Relaxed structures from a DFT study of interstitial N near the interface of SiO2 on Si3N4

They can include metastable forms and reference structures, such as a clean host or a free molecule. Learned potentials proposed many of the starting structures, and made any amorphous part.

A periodic cell (H11N82O75Si97, charge +1), relaxed in r2SCAN:
265
Lattice="11.3 0 0 0 11.3 0 0.0291 0.0511 25.4063" pbc="T T T"
O 6.318 10.142 0.115
Si 6.886 8.622 0.223
N 1.815 6.476 0.316
Si 3.227 9.737 0.284
O 10.521 10.587 0.312
O 9.005 5.907 0.363
N 10.736 7.867 0.415
Si 9.655 2.256 0.668
O 5 5.933 0.783
N 4.201 8.372 0.794
O 11.105 2.951 0.93
N 1.689 9.272 0.859
Si 1.173 2.016 1.037
Si 6.135 4.811 1.067
N 3.791 11.153 1.066
N 8.322 3.098 1.264
Si 3.497 3.832 1.295
Si 5.527 10.917 1.255
Si 10.028 6.618 1.39
N 6.286 1.044 1.589
O 2.577 2.542 1.651
N 5.104 3.519 1.705
N 9.288 0.874 1.823
N 6.645 7.968 1.816
Si 1.55 6.135 1.934
Si 10.641 11.124 1.869
Si 7.795 1.596 2.049
N 11.229 5.51 1.974
N 0.699 0.882 2.203
N 2.741 4.969 2.313
Si 5.047 8.422 2.349
N 7.124 5.284 2.42
Si 1.323 9.19 2.554
Si 5.54 2.163 2.695
Si 8.057 3.894 2.773
N 5.224 10.061 2.779
Si 7.415 6.927 2.931
N 9.172 7.099 2.893
H 10.291 9.053 2.934
N 11.003 9.773 2.853
Si 3.774 11.02 2.854
N 1.497 7.541 3.056
N 7.096 2.548 3.391
Si 11.008 4.608 3.415
H 3.654 6.883 3.454
N 2.407 10.179 3.497
N 4.323 1.268 3.6
N 0.908 3.423 3.721
N 9.52 3.845 3.701
N 4.423 7.498 3.675
Si 0.731 1.694 3.807
Si 2.41 4.244 3.821
H 9.732 1.785 4.041
N 10.499 1.279 4.452
Si 9.683 6.698 4.523
N 11.187 5.979 4.623
N 6.857 7.361 4.576
N 2.436 5.663 4.717
Si 1.359 6.91 4.696
N 1.978 1.138 4.892
N 3.467 3.524 4.967
Si 3.542 1.861 5.055
H 7.489 2.422 5.139
N 8.48 5.524 5.139
Si 5.267 7.216 5.137
Si 1.917 10.711 5.075
Si 9.091 3.985 5.422
N 0.366 10.402 5.685
Si 10.319 0.298 5.776
N 9.299 7.758 5.844
N 8.137 2.656 5.908
Si 3.327 4.979 5.939
Si 7.816 6.824 5.916
N 4.871 5.686 6.016
N 1.867 7.68 6.199
N 3.075 10.135 6.247
H 10.957 4.898 6.329
H 5.592 10.674 6.268
N 8.965 10.658 6.265
N 5.088 8.286 6.542
N 4.207 1.519 6.632
N 10.266 4.21 6.613
Si 3.369 8.5 6.771
Si 9.327 9.059 6.883
Si 4.345 11.112 6.877
N 10.764 0.828 7.325
N 2.295 5.129 7.366
Si 5.817 5.279 7.402
N 7.028 6.554 7.395
Si 0.393 10.628 7.386
Si 7.502 2.474 7.473
N 6.104 3.551 7.534
Si 1.844 6.763 7.721
N 7.728 9.151 7.744
Si 8.025 10.879 7.724
N 6.835 0.84 7.82
Si 6.351 8.136 7.842
Si 4.739 2.549 7.97
N 10.789 9.278 7.959
N 1.632 0.205 8.25
Si 10.286 3.769 8.226
N 0.615 3.105 8.345
N 3.184 7.666 8.304
Si 0.485 1.452 8.486
N 8.919 2.725 8.489
Si 1.994 4.026 8.636
N 4.291 10.849 8.622
N 4.943 5.527 8.845
N 3.349 3.069 8.859
N 0.61 6.929 8.937
Si 5.738 0.376 9.16
N 8.84 11.191 9.213
Si 0.255 8.571 9.295
Si 4.317 7.005 9.424
Si 2.703 10.826 9.359
N 5.622 8.15 9.454
Si 9.304 1.509 9.626
N 5.31 1.925 9.591
N 10.248 4.829 9.572
H 5.386 5.026 9.611
N 1.749 9.503 9.908
N 10.981 1.241 10.034
H 9.342 4.975 9.993
N 1.739 4.811 10.157
Si 0.267 5.714 10.199
N 6.432 10.656 10.296
Si 3.915 2.47 10.37
N 2.788 1.034 10.637
Si 8.004 11.179 10.7
Si 5.834 9.144 10.838
N 10.9 8.662 10.871
N 8.321 1.6 11.009
N 3.864 6.515 11.021
H 8.784 7.035 11.043
Si 2.947 5.047 11.338
N 1.855 1.472 11.352
Si 1.154 9.179 11.488
Si 0.246 0.779 11.564
N 3.805 3.559 11.678
N 11.167 6.239 11.83
Si 9.963 7.528 11.77
O 6.992 8.752 11.941
N 4.42 9.19 11.895
Si 3.754 7.64 12.318
N 0.781 10.606 12.333
N 8.605 10.79 12.279
N 2.023 8.002 12.434
Si 8.874 1.213 12.566
N 10.548 1.593 12.721
O 2.236 5.402 12.766
Si 1.138 6.587 12.948
O 5.66 4.73 12.985
Si 7.346 9.943 13.035
N 5.993 11.072 13.06
Si 4.523 3.59 13.302
N 9.6 8.189 13.31
Si 4.526 10.234 13.332
H 10.175 9.006 13.497
O 3.14 11.078 13.492
O 5.267 2.219 13.647
N 4.656 7.054 13.745
O 7.878 1.685 13.755
Si 1.584 10.719 13.847
Si 6.029 5.983 13.941
O 7.473 6.765 13.897
Si 6.368 1.134 14.031
Si 11.315 1.918 14.201
O 1.142 3.066 14.168
O 0.786 6.84 14.52
Si 8.412 7.964 14.532
O 0.799 0.562 14.633
O 3.533 3.804 14.608
O 1.422 9.401 14.724
N 7.505 9.437 14.672
N 4.768 9.54 14.913
Si 4.465 7.901 15.247
O 10.213 2.287 15.289
Si 2.189 3.292 15.409
O 6.195 5.191 15.354
O 6.277 0.504 15.529
Si 1.468 7.978 15.481
Si 6.211 10.159 15.676
O 2.995 7.578 15.805
O 9.127 7.782 15.964
O 2.39 1.859 16.205
O 5.581 7.416 16.341
O 1.454 4.337 16.456
Si 6.3 5.999 16.748
O 10.442 5.761 16.836
Si 10.21 2.013 16.88
O 0.786 8.197 16.916
O 8.719 1.531 17.182
O 0.064 0.965 17.269
Si 9.283 6.807 17.25
O 6.106 9.923 17.281
Si 1.671 0.891 17.36
Si 0.167 4.663 17.442
O 7.787 6.162 17.363
O 1.946 10.565 17.451
O 10.555 3.357 17.676
O 5.437 5.145 17.767
Si 1.201 9.25 18.103
O 4.665 2.783 18.34
Si 7.934 1.78 18.564
O 7.25 3.25 18.58
O 6.796 0.692 18.718
O 2.246 1.579 18.71
Si 5.773 3.904 18.735
O 9.669 7.523 18.661
O 11.081 9.725 18.727
Si 5.799 10.755 18.652
O 4.342 0.147 18.772
O 0.596 5.163 18.902
Si 3.811 1.644 19.118
O 2.089 8.41 19.193
Si 9.971 8.865 19.544
O 9.021 1.496 19.714
O 8.549 9.593 19.768
O 6.015 9.834 19.97
O 5.711 4.594 20.186
O 3.837 6.566 20.2
Si 0.738 4.995 20.505
Si 2.511 7.479 20.478
O 3.922 2.128 20.652
O 1.835 3.821 20.704
Si 7.369 9.845 20.87
O 1.323 6.456 20.953
O 10.608 8.757 21.043
Si 4.829 5.612 21.083
Si 8.958 0.996 21.252
O 10.652 4.558 21.287
Si 3.127 3.253 21.497
O 7.66 11.327 21.513
O 10.239 0.076 21.602
O 2.902 8.474 21.706
O 8.95 2.419 22.034
O 3.971 4.556 21.975
O 5.803 6.528 21.965
O 7.294 8.703 22.014
Si 10.845 9.972 22.124
O 1.124 10.279 22.35
Si 10.044 3.552 22.451
O 2.658 2.449 22.793
Si 6.825 7.391 22.864
Si 2.197 9.223 22.942
O 11.283 2.667 22.973
O 8.108 6.476 23.264
O 10.136 9.468 23.484
Si 1.403 2.923 23.658
O 9.352 4.32 23.706
O 1.447 4.607 23.733
O 1.284 8.157 23.768
O 3.687 6.547 23.978
O 3.231 9.84 24.043
Si 8.343 5.36 24.428
N 6.126 7.777 24.381
Si 2.549 5.5 24.544
H 9.569 1.802 24.71
O 1.504 1.862 24.885
O 6.926 4.769 25.007
Si 4.71 7.168 25.112
Si 9.974 9.269 25.071
O 3.371 4.238 25.154
O 8.459 8.881 25.349
Si 1.089 7.994 25.358

A periodic cell (H11N82O75Si97, charge +1), relaxed in r2SCAN:
265
Lattice="11.3 0 0 0 11.3 0 0.0291 0.0511 25.4063" pbc="T T T"
O 6.311 10.143 0.099
Si 6.876 8.621 0.211
N 1.815 6.483 0.302
Si 3.216 9.733 0.258
O 10.502 10.593 0.303
O 8.988 5.914 0.37
N 10.729 7.874 0.396
Si 9.644 2.264 0.658
O 4.983 5.939 0.785
N 4.189 8.373 0.78
N 1.675 9.271 0.831
O 11.089 2.971 0.92
Si 1.153 2.03 1.034
N 3.779 11.153 1.033
Si 6.118 4.821 1.071
Si 5.514 10.92 1.232
N 8.308 3.103 1.252
Si 3.484 3.84 1.29
Si 10.02 6.637 1.38
N 6.272 1.048 1.574
O 2.556 2.554 1.651
N 5.091 3.526 1.704
N 9.273 0.881 1.821
N 6.635 7.974 1.808
Si 1.556 6.155 1.924
Si 10.623 11.128 1.856
Si 7.779 1.601 2.033
N 11.231 5.541 1.954
N 0.665 0.899 2.196
N 2.733 4.98 2.309
Si 5.034 8.425 2.334
N 7.113 5.294 2.424
Si 1.309 9.189 2.526
Si 5.523 2.164 2.681
Si 8.049 3.903 2.756
N 10.99 9.774 2.839
N 5.204 10.066 2.758
Si 3.751 11.021 2.818
Si 7.411 6.941 2.925
N 9.166 7.125 2.889
H 10.274 9.056 2.906
N 1.515 7.551 3.058
N 7.086 2.552 3.378
Si 11.008 4.647 3.388
H 3.646 6.894 3.448
N 2.375 10.196 3.452
N 4.297 1.261 3.561
N 0.886 3.44 3.71
N 9.519 3.895 3.667
N 4.419 7.503 3.668
Si 0.69 1.711 3.793
Si 2.399 4.24 3.809
H 9.674 1.721 4.036
N 10.471 1.289 4.47
Si 9.694 6.765 4.527
N 11.187 6.02 4.606
N 6.85 7.368 4.575
N 2.423 5.643 4.73
Si 1.375 6.916 4.707
N 1.933 1.133 4.857
N 3.473 3.505 4.931
Si 3.5 1.836 5.008
Si 1.886 10.703 5.039
H 7.515 2.543 5.065
Si 5.257 7.222 5.131
N 8.528 5.582 5.166
Si 9.168 4.054 5.387
N 0.352 10.397 5.714
Si 10.326 0.318 5.808
N 8.169 2.77 5.838
N 9.279 7.832 5.846
Si 3.344 4.947 5.923
Si 7.814 6.863 5.922
N 4.869 5.697 5.997
N 1.885 7.633 6.242
N 3.068 10.097 6.152
H 11.107 4.83 6.289
H 5.66 10.711 6.294
N 8.937 10.722 6.311
N 4.145 1.455 6.566
N 10.369 4.195 6.573
N 5.079 8.282 6.556
Si 3.358 8.501 6.827
Si 4.331 11.039 6.834
Si 9.311 9.106 6.925
N 10.799 0.839 7.341
Si 7.551 2.663 7.383
N 2.383 5.03 7.393
Si 5.789 5.295 7.402
N 7.016 6.564 7.396
Si 0.404 10.629 7.426
N 6.061 3.571 7.503
N 6.872 1.046 7.707
Si 1.896 6.677 7.745
Si 7.925 10.914 7.711
N 7.678 9.189 7.75
Si 4.74 2.442 7.89
Si 6.333 8.127 7.881
N 10.765 9.289 8.004
Si 10.383 3.766 8.197
N 0.695 3.069 8.348
N 3.219 7.594 8.332
N 1.612 0.178 8.356
N 8.921 2.823 8.449
N 4.194 10.426 8.457
N 5.821 1.274 8.628
Si 0.473 1.433 8.584
Si 2.143 3.901 8.676
N 4.925 5.475 8.852
N 0.643 6.877 8.937
N 3.467 2.846 9.01
N 8.653 0.023 9.195
Si 0.277 8.526 9.31
Si 2.73 10.739 9.391
Si 4.334 6.938 9.479
N 5.663 8.052 9.51
Si 5.122 0.04 9.583
Si 9.173 1.617 9.637
N 10.326 4.778 9.569
H 5.297 4.872 9.577
H 9.408 4.994 9.933
N 1.759 9.414 9.9
N 10.803 1.232 10.012
N 1.833 4.76 10.158
Si 0.342 5.658 10.204
N 6.357 10.536 10.346
N 3.735 0.522 10.451
Si 3.194 2.163 10.698
Si 7.854 11.255 10.713
N 10.906 8.635 10.885
Si 5.887 8.992 10.932
N 8.179 1.675 11.022
H 8.811 6.977 11.039
N 3.899 6.448 11.074
N 1.641 1.876 11.178
Si 3.008 4.963 11.398
Si 0.307 0.989 11.525
Si 1.148 9.21 11.489
N 3.801 3.447 11.747
N 11.203 6.2 11.814
Si 9.984 7.482 11.77
O 7.076 8.687 12.001
N 4.478 9.087 11.959
N 0.849 10.724 12.221
N 8.572 10.828 12.228
Si 3.747 7.58 12.37
N 2.022 8.002 12.434
Si 8.84 1.245 12.557
N 10.492 1.649 12.708
O 2.255 5.392 12.787
Si 1.152 6.574 12.945
O 5.631 4.673 13.042
Si 7.385 9.935 13.054
N 6.012 11.04 13.085
N 9.603 8.123 13.315
Si 4.498 3.519 13.354
Si 4.546 10.194 13.35
O 3.159 11.024 13.525
H 10.24 8.873 13.572
O 7.863 1.675 13.776
O 5.241 2.167 13.764
N 4.624 6.993 13.808
Si 1.571 10.763 13.784
O 7.439 6.725 13.92
Si 6.002 5.928 13.99
Si 6.37 1.099 14.076
Si 11.279 1.959 14.181
O 1.089 3.126 14.207
O 0.771 6.842 14.506
Si 8.404 7.911 14.533
O 0.797 0.611 14.573
O 1.289 9.434 14.647
O 3.514 3.784 14.661
N 7.548 9.415 14.684
N 4.809 9.507 14.93
O 10.186 2.274 15.299
Si 4.445 7.888 15.279
Si 2.157 3.293 15.437
O 6.196 5.161 15.41
Si 1.413 8.029 15.439
O 6.318 0.459 15.568
Si 6.244 10.118 15.697
O 2.943 7.67 15.794
O 9.11 7.727 15.968
O 2.352 1.849 16.215
O 5.526 7.384 16.397
O 1.448 4.336 16.504
Si 6.27 5.982 16.796
Si 10.198 1.982 16.883
O 10.401 5.715 16.863
O 0.727 8.217 16.879
O 8.706 1.505 17.193
O 0.041 0.916 17.259
Si 9.258 6.778 17.271
O 6.13 9.882 17.304
Si 1.648 0.864 17.356
O 7.753 6.163 17.421
O 1.94 10.54 17.439
Si 0.145 4.636 17.467
O 10.563 3.31 17.701
O 5.402 5.125 17.809
Si 1.18 9.232 18.083
O 4.648 2.75 18.35
Si 7.918 1.762 18.569
O 7.231 3.23 18.581
O 6.783 0.673 18.737
O 2.226 1.538 18.715
O 9.663 7.513 18.669
O 11.076 9.718 18.736
Si 5.795 10.728 18.659
O 4.333 0.114 18.773
Si 5.751 3.872 18.752
O 0.556 5.155 18.926
Si 3.791 1.607 19.12
O 2.065 8.364 19.161
Si 9.963 8.856 19.544
O 9.002 1.495 19.727
O 8.543 9.588 19.773
O 6.005 9.817 19.986
O 5.697 4.551 20.211
O 3.828 6.542 20.196
Si 0.717 4.983 20.522
Si 2.498 7.457 20.458
O 3.894 2.1 20.655
O 1.806 3.799 20.714
Si 7.363 9.833 20.875
O 1.318 6.439 20.966
O 10.6 8.75 21.046
Si 4.814 5.587 21.085
Si 8.943 0.99 21.26
O 10.632 4.555 21.312
Si 3.106 3.232 21.494
O 7.654 11.31 21.529
O 10.233 0.078 21.6
O 2.89 8.47 21.674
O 3.943 4.54 21.978
O 5.791 6.507 21.966
O 7.292 8.685 22.015
O 8.93 2.408 22.052
Si 10.838 9.973 22.114
O 1.118 10.278 22.34
Si 10.024 3.542 22.465
O 2.644 2.435 22.798
Si 6.815 7.375 22.856
Si 2.19 9.212 22.914
O 11.265 2.656 22.983
O 8.099 6.462 23.264
O 10.129 9.472 23.475
Si 1.389 2.916 23.656
O 9.339 4.306 23.73
O 1.434 4.6 23.733
O 1.276 8.145 23.74
O 3.682 6.541 23.965
O 3.226 9.823 24.018
Si 8.331 5.356 24.435
N 6.118 7.769 24.375
Si 2.541 5.496 24.531
H 9.56 1.794 24.707
O 1.489 1.859 24.888
O 6.91 4.775 25.014
O 3.364 4.239 25.149
Si 4.698 7.166 25.101
Si 9.962 9.274 25.058
Si 1.08 7.991 25.329
O 8.451 8.88 25.345

A periodic cell (H11N82O75Si97, charge +2, net moment 1 μB), relaxed in r2SCAN:
265
Lattice="11.3 0 0 0 11.3 0 0.0291 0.0511 25.4063" pbc="T T T"
O 6.323 10.13 0.122
Si 6.892 8.612 0.224
N 1.823 6.473 0.316
Si 3.228 9.73 0.285
O 10.527 10.578 0.309
O 8.998 5.898 0.38
N 10.741 7.863 0.422
Si 9.669 2.238 0.655
O 5 5.934 0.796
N 4.206 8.366 0.803
O 11.102 2.951 0.946
N 1.691 9.267 0.864
Si 1.173 2.015 1.042
Si 6.123 4.802 1.059
N 3.791 11.143 1.075
N 8.321 3.068 1.233
Si 3.496 3.825 1.296
Si 5.523 10.901 1.255
Si 10.041 6.609 1.382
N 6.278 1.031 1.583
O 2.571 2.541 1.669
N 5.103 3.51 1.709
N 9.296 0.861 1.841
N 6.656 7.961 1.832
Si 1.567 6.138 1.932
Si 10.652 11.108 1.858
Si 7.791 1.571 2.026
N 11.242 5.516 1.977
N 0.69 0.884 2.215
N 2.749 4.966 2.318
N 7.128 5.262 2.415
Si 5.051 8.411 2.353
Si 1.331 9.187 2.556
Si 5.539 2.151 2.691
Si 8.056 3.865 2.726
N 5.227 10.049 2.788
Si 7.428 6.899 2.911
N 9.177 7.067 2.918
H 10.297 9.045 2.911
N 11.007 9.768 2.86
Si 3.778 11.011 2.86
N 1.514 7.54 3.058
N 7.108 2.531 3.375
Si 11.015 4.623 3.411
H 3.72 6.822 3.453
N 2.408 10.177 3.504
N 4.326 1.26 3.607
N 0.901 3.434 3.737
N 9.5 3.885 3.68
N 4.458 7.473 3.688
H 9.717 1.489 3.846
Si 0.726 1.702 3.813
Si 2.415 4.244 3.823
N 10.487 1.323 4.478
Si 9.726 6.738 4.539
N 11.209 5.988 4.636
N 6.901 7.217 4.6
N 2.457 5.664 4.719
Si 1.391 6.919 4.695
N 1.971 1.143 4.898
N 3.465 3.52 4.972
Si 3.541 1.857 5.058
H 7.472 2.364 5.131
Si 1.918 10.712 5.079
Si 5.279 7.165 5.158
N 8.584 5.506 5.297
Si 9.101 3.876 5.376
N 0.37 10.398 5.695
Si 10.325 0.297 5.777
N 8.109 2.619 5.904
Si 3.326 4.969 5.948
N 9.31 7.775 5.863
N 4.876 5.666 6.041
Si 7.85 6.837 5.99
N 1.883 7.69 6.193
N 3.084 10.142 6.249
H 10.973 4.866 6.267
H 5.594 10.669 6.293
N 8.964 10.666 6.269
N 5.113 8.274 6.529
N 4.207 1.522 6.635
N 10.258 4.212 6.586
Si 3.385 8.506 6.763
Si 9.343 9.084 6.911
Si 4.345 11.12 6.891
N 10.77 0.844 7.314
N 2.291 5.139 7.365
Si 5.815 5.274 7.437
N 7.031 6.555 7.436
Si 0.402 10.643 7.393
Si 7.482 2.47 7.483
N 6.098 3.551 7.545
Si 1.854 6.779 7.721
Si 8.022 10.89 7.734
N 6.826 0.844 7.83
N 7.736 9.155 7.752
Si 6.354 8.145 7.868
Si 4.722 2.551 7.98
N 10.794 9.296 7.969
Si 10.258 3.797 8.244
N 1.631 0.229 8.259
N 0.583 3.14 8.307
N 3.201 7.675 8.294
Si 0.476 1.473 8.483
N 8.909 2.742 8.482
Si 1.984 4.044 8.639
N 4.285 10.857 8.632
N 3.324 3.067 8.86
N 4.937 5.529 8.869
N 0.618 6.945 8.931
Si 5.729 0.384 9.175
N 8.843 11.208 9.215
Si 0.261 8.585 9.305
Si 4.315 7.015 9.439
Si 2.697 10.84 9.372
N 5.621 8.161 9.465
Si 9.299 1.526 9.632
N 5.296 1.935 9.595
N 10.221 4.885 9.55
H 5.37 5.031 9.642
N 1.747 9.512 9.908
N 10.981 1.283 10.031
H 9.33 4.99 10.015
N 1.72 4.815 10.158
Si 0.26 5.741 10.2
N 6.435 10.663 10.295
Si 3.903 2.483 10.381
N 2.781 1.045 10.646
Si 8.003 11.192 10.707
N 10.896 8.675 10.872
Si 5.83 9.156 10.856
N 8.316 1.615 11.008
N 3.844 6.527 11.024
H 8.775 7.056 11.04
Si 2.932 5.057 11.346
N 1.849 1.491 11.354
Si 1.149 9.194 11.495
Si 0.238 0.802 11.571
N 3.794 3.574 11.68
N 11.156 6.254 11.825
Si 9.951 7.546 11.774
O 6.993 8.766 11.947
N 4.413 9.202 11.898
Si 3.745 7.652 12.329
N 0.778 10.627 12.327
N 8.6 10.809 12.283
N 2.013 8.013 12.435
Si 8.865 1.233 12.573
N 10.54 1.617 12.72
O 2.216 5.411 12.767
O 5.649 4.744 12.984
Si 1.124 6.6 12.954
Si 7.344 9.957 13.046
N 5.989 11.083 13.059
Si 4.515 3.603 13.312
N 9.589 8.203 13.312
Si 4.521 10.246 13.342
H 10.175 9.009 13.511
O 3.132 11.088 13.492
O 5.255 2.227 13.641
N 4.646 7.066 13.747
O 7.865 1.704 13.754
Si 6.021 5.994 13.946
O 7.462 6.778 13.896
Si 1.576 10.733 13.852
Si 6.358 1.147 14.036
Si 11.304 1.935 14.209
O 1.132 3.08 14.174
O 0.77 6.853 14.521
Si 8.404 7.972 14.54
O 0.786 0.575 14.629
O 3.523 3.817 14.611
O 1.405 9.41 14.718
N 7.502 9.449 14.679
N 4.764 9.551 14.918
O 10.197 2.292 15.293
Si 4.455 7.912 15.253
Si 2.181 3.3 15.419
O 6.186 5.2 15.355
O 6.269 0.515 15.531
Si 1.454 7.991 15.485
Si 6.206 10.17 15.687
O 2.982 7.591 15.801
O 9.126 7.786 15.964
O 2.384 1.863 16.203
O 5.571 7.422 16.343
O 1.447 4.343 16.465
O 10.438 5.766 16.842
Si 6.292 6.005 16.753
Si 10.2 2.015 16.886
O 0.775 8.209 16.919
O 8.713 1.526 17.191
O 0.059 0.97 17.266
Si 9.278 6.811 17.253
O 6.102 9.931 17.288
Si 1.666 0.897 17.363
Si 0.158 4.666 17.45
O 7.78 6.171 17.363
O 1.942 10.571 17.453
O 10.545 3.36 17.68
O 5.432 5.149 17.771
Si 1.195 9.259 18.107
O 4.661 2.784 18.341
Si 7.928 1.782 18.571
O 7.246 3.253 18.582
O 6.789 0.695 18.733
O 2.241 1.586 18.711
Si 5.768 3.905 18.736
O 9.664 7.531 18.663
O 11.077 9.734 18.734
Si 5.792 10.758 18.662
O 4.335 0.148 18.779
O 0.586 5.162 18.912
Si 3.806 1.646 19.12
O 2.082 8.412 19.195
Si 9.967 8.87 19.545
O 9.014 1.502 19.725
O 8.546 9.598 19.778
O 6.009 9.833 19.978
O 5.704 4.591 20.19
O 3.836 6.57 20.205
Si 0.732 4.997 20.513
Si 2.507 7.48 20.476
O 3.918 2.131 20.655
O 1.824 3.818 20.72
Si 7.364 9.847 20.876
O 1.322 6.456 20.961
O 10.609 8.759 21.045
Si 4.824 5.61 21.085
Si 8.949 0.997 21.26
O 10.649 4.561 21.304
Si 3.124 3.252 21.499
O 7.654 11.325 21.526
O 10.232 0.08 21.615
O 2.898 8.477 21.707
O 8.943 2.417 22.049
O 3.963 4.559 21.983
O 5.802 6.519 21.976
O 7.292 8.702 22.023
Si 10.841 9.974 22.122
O 1.118 10.283 22.366
Si 10.041 3.548 22.456
O 2.662 2.447 22.801
Si 6.828 7.386 22.861
Si 2.195 9.224 22.94
O 11.278 2.659 22.985
O 8.113 6.473 23.274
O 10.13 9.457 23.482
Si 1.402 2.916 23.657
O 9.357 4.309 23.728
O 1.444 4.6 23.746
O 1.284 8.155 23.77
O 3.692 6.542 23.981
O 3.233 9.831 24.049
Si 8.344 5.353 24.429
N 6.134 7.765 24.391
Si 2.553 5.492 24.539
H 9.602 1.754 24.709
O 1.503 1.86 24.894
O 6.925 4.765 25.012
Si 4.713 7.163 25.112
Si 9.976 9.26 25.063
O 3.378 4.234 25.159
Si 1.095 7.989 25.356
O 8.468 8.875 25.376
